Within transition-state theory on rev-vdW-DF2//r2SCAN+rVV10, the reaction Ru(tmm)(CO)3 → Ru(tmm)(CO)2* + CO* (Ru(tmm)(CO)3 = tricarbonyl(trimethylenemethane)ruthenium) at a full inhibitor layer of hexafluoroacetylacetone (enol) (bound by Hhfac → C5HO2F6* + ½ H2; 2.7 per nm²) on clean (111) surface of copper (A = 1.48 nm², P = 10 Pa) (remark: not checked against measurements; a higher saddle may lie on the way; a product has no bond to the surface, and might desorb; from a constrained structure, not a true saddle; the inhibitors move aside, over an unknown barrier; with estimated vibrations) is found to have a log10 of the reverse rate constant in s⁻¹ (250 °C) of 1.7. The reaction Ru(EtCp)2 → RuC14H17* + H* (Ru(EtCp)2 = bis(ethylcyclopentadienyl)ruthenium) at a full inhibitor layer of aniline (bound by aniline → C6H6N* + H*; 1.4 per nm²), less one molecule per cell, on dried amorphous SiO2, with strained, exposed Si and 1.4 free OH per nm² (1.45 nm² cell, gas at 10 Pa) was studied in transition-state theory on ωB97M-V//r2SCAN+rVV10 (remark: not checked against measurements; an unconfirmed saddle; one patch of a glass that a learned potential made; the slab has a lower form; with estimated vibrations), where its log10 of the reverse rate constant in s⁻¹ (250 °C) equals -5.3 and its log10 of the reaction probability per collision (250 °C) equals -5.8. Within transition-state theory on r2SCAN+rVV10, the reaction Hf(NMe2)4 → C8H23HfN4* + H* (by C-H scission; Hf(NMe2)4 = tetrakis(dimethylamido)hafnium) at a full inhibitor layer of pinacolborane (bound by HBpin → BC6H12O2* + ½ H2; 2.7 per nm²) on clean (110) surface of tungsten (A = 1.48 nm², P = 10 Pa) (remark: not checked against measurements; a product has no bond to the surface, and might desorb; with estimated vibrations) is found to have a log10 of the reverse rate constant in s⁻¹ (250 °C) of -1.8. Within transition-state theory on r2SCAN+rVV10, the reaction Si-H* + MoCl5 → Si-Cl* + MoHCl4 on β-Si3N4(0001) slab with coverages of 6.0 nm⁻² for Si-H and 6.0 nm⁻² for NH (A = 1.50 nm², P = 10 Pa) (remark: this method missed its lab check on sticking probabilities; with estimated vibrations) is found to have a log10 of the reverse rate constant in s⁻¹ (250 °C) of 2.1 and a log10 of the reaction probability per collision (250 °C) of -9.1.